Computed values

| Crystal | Case | Method | Remark | Result |
|---|---|---|---|---|
| low-density a-InGaZnO4 (ρ = 5.53 g/cm³) | O atom (neighbours Ga at 1.82 Å (which has 3 O), Zn at 1.98 Å (4 O), In at 2.14 Å (5 O); 2.84 Å from the defect) at an O vacancy (charge +1; the missing O was bonded to 1 In and 2 Ga; nearest metals Ga at 1.7 Å, In at 2.2 Å, Ga at 2.5 Å, Zn at 3.0 Å and Ga at 3.5 Å) | LAK on r2SCAN geometries | a learned potential made the glass; it may ionize in a larger cell; this form is never the stable one in HSE06 | s-orbital spin population in the atom's PAW sphere 0.004 electrons; atomic p spin population (PAW sphere) 0.063 electrons |
| GaMe3 adsorbed on α-cristobalite SiO2(101) with 4.9 F per nm² | non-dissociative adsorption, θ = 0.61 nm⁻² | rev-vdW-DF2//r2SCAN+rVV10 | not checked against measurements | adsorption energy, negative when adsorption is favourable -0.35 eV |
| gaseous MnH⁻ | sextet, anion of: manganese monohydride | ωB97X-D3(BJ) | - | Mn Hirshfeld charge -0.69 e; H Hirshfeld charge -0.31 e; Hirshfeld atomic spin population of manganese 4.96; Hirshfeld atomic spin population of hydrogen 0.04 |
| Ru(0001)-(2×2) with 0.25 ML of O in hcp sites | C atom (in C2H5Zn; bonded to 2 H, C and Zn) of the adsorbed product of the step ZnEt2 → ZnEt* + Et*, areal coverage of 0.99 per square nanometer | r2SCAN ΔSCF on r2SCAN+rVV10 geometries | its lab check passed, but had no case like this; the product may have lower forms | binding energy E_b of the carbon 1s level with respect to the Fermi energy after calibration to one experimental line 283.17 eV |
| ferroelectric orthorhombic HfO2 | lithium at an interstitial site (Li_i), ground-state configuration along the migration path | PBEsol | not checked against measurements | lowest principal value of the force dipole tensor at defect charge q = +1, Fermi level at the top of the valence band (positive when it dilates the crystal) 3.0 eV; middle of the three eigenvalues of the elastic dipole P, charge state q = +1, Fermi level pinned at the VBM, P > 0 for expansion 4.3 eV; P_max(q = +1, E_F = E_VBM), largest eigenvalue of the elastic dipole tensor (positive = expansion) 10.8 eV |
| silicon (100) surface in the 2×1 reconstruction with one hydrogen atom bonded to each dimer atom | Ta atom (bonded to H and 5 Cl) of intact adsorbed TaCl5, areal coverage of 0.85 per square nanometer | r2SCAN ΔSCF on r2SCAN+rVV10 geometries | not checked against measurements; less sure, as electrons probably drifted into a level that the hole pulls down; less sure for a transition metal in a compound | Ta 4f7/2 BE shift from Ta with 5 bonded Cl neighbors in TaCl5 vapor -2.20 eV; Ta 4f7/2 core-level shift minus its initial-state part, relative to Ta bonded to 5 Cl in gas-phase TaCl5 -1.69 eV |